Computed values

## Rh (R-3m), (0001) surface, 4.4 Å film
r2SCAN+SOC results
density of states within about 0.2 eV of the Fermi energy: 1.691 states/eV per atom

## BaPdGe3 (I4mm, #107), (100) face, d_slab = 6.8 Å
DFT-PBEsol results
density of states within about 0.2 eV of the Fermi energy: 0.504 states/eV per atom

## ScAuAg, (110) film, thickness ≈ 7 Å, Pd substituted for the outermost Ag
hybrid DFT (HSE06) results
remark: doubtful
density of states within about 0.2 eV of the Fermi energy: 0.426 states/eV per atom

## Nb3N2 (R-3c, #167), (0001) face, d_slab = 10.3 Å
mBEEF results
density of states within about 0.2 eV of the Fermi energy: 0.616 states/eV per atom